Calculations on PH3 adsorbed on bare NiAl(110) (coverage 1.08 per nm², intact) with r²SCAN+rVV10 yield a shortest adsorbate–surface P–Ni distance of 2.15 Å and a largest change in P-H bond length on adsorption of -0.005 Å.